A neutral oxygen vacancy (site 2 of 5) in Mg₂Zn₃O₅ in R3m, No. 160 (30-atom supercell, referenced to the pure elements) was studied in MACE-MPA-0 (machine-learned potential), where its ΔEf equals 5.87 eV.

Within PW91, the (11-20) surface of Ge3Si in P3m1 (11.9 Å film, hydrogen-capped) is found to have an ionization energy of 4.46 eV.